Computed values

monoclinic Tl₃AsSeS₂ [Cm, no. 8]
functional: GGA-PBE
remark: doubtful: the cell and its end members may not have kept one structure
E_mix (ref. Tl₃AsS₃ and Tl₃AsSe₃, both R3m): 0.454 meV per atom